Ba2FeNbO6 in P4/mmm, -3% biaxial strain in the (001) plane
functional: LDA+U
remark: not the ground state; doubtful
volume: 12.6 Å³/atom

Nb2CN in Fd-3m, cubic
functional: PBE
density: 7.927 g/cm³
mean distance to the nearest neighbour: 2.207 Å
lattice constant a: 8.921 Å

2H-WSSe in P6_3mc, hexagonal, ε_biax = +1% in the (0001) plane
functional: PET-OMat-S+D3(BJ) (machine-learned potential)
volume: 19.0 Å³/atom

Ni3Mn3Fe2 in P-4m2, tetragonal, constrained to the Fe2Pt3Ni3 lattice
functional: PBEsol
density of states within about 0.2 eV of the Fermi level: 0.984 states/eV per atom
spin polarisation near the Fermi level: -46.64 %
largest spin moment on one atom: 3.455 μB

MoNbN2 in P4/mmm
functional: BLYP
density of states within about 0.2 eV of the Fermi level: 0.607 states/eV per atom

Bi2PdPtLa2 in R3m, rhombohedral
functional: PBE
remark: doubtful
elastic constant C44: 36.06 GPa
Poisson's ratio (Hill average): 0.305
longitudinal speed of sound in a polycrystal: 3.475 km/s
transverse speed of sound in a polycrystal: 1.841 km/s
elastic Debye temperature: 200.5 K

Hg3CdMgS5 in Imm2, orthorhombic
functional: PET-OMat-S (machine-learned potential)
shear modulus (Hill average): 17.14 GPa
Young's modulus (Hill average): 46.25 GPa
Poisson's ratio (Hill average): 0.349
longitudinal speed of sound in a polycrystal: 3.590 km/s
transverse speed of sound in a polycrystal: 1.727 km/s
elastic Debye temperature: 195.2 K

ZnMg3S4 in Pm-3m, cubic
functional: PET-OMAD-S+D3(BJ) (machine-learned potential)
remark: without LO-TO splitting
highest zone-center phonon: 339 cm-1

MoCrS6 in P4/mmm, tetragonal, at 4 GPa
functional: LDA
remark: doubtful
density of states within about 0.2 eV of the Fermi level: 0.964 states/eV per atom

Sc2La3N5 in C2/m, monoclinic, ε_biax = +1% in the (001) plane
functional: PBEsol
lattice constant a: 11.90 Å
lattice constant b: 3.502 Å
lattice constant c: 8.571 Å
density: 6.179 g/cm³
mean distance to the nearest neighbour: 2.338 Å
shortest distance from Sc to its first shell of neighbours: 2.191 Å

GeGa2Sb2Se7 in P3m1, trigonal
functional: rVV10
remark: doubtful: the gap is so narrow that the bands may be crossed or inverted
calculated band gap: 0.02 eV

NiCoPCl in P3m1, trigonal
functional: PBE
mean Fermi velocity: 2.999 10⁵ m/s
largest spin moment on one atom: 1.867 μB

MgCdS2 in P3m1, +1% uniaxial strain along [1-100], other dimensions held
functional: HSE06@PBE
calculated band gap: 2.79 eV

Ga5P4As in R3m, rhombohedral
functional: PBEsol
volume: 20.6 Å³/atom

PtVSi in F-43m, cubic
functional: vdW-DF2
density of states within about 0.2 eV of the Fermi level: 0.799 states/eV per atom
mean Fermi velocity: 1.567 10⁵ m/s
spin polarisation near the Fermi level: 99.85 %
largest spin moment on one atom: 1.048 μB

Al3InO6 in Cm, monoclinic
functional: mBJ
hole mass (harmonic mean over directions): 3.422 m_e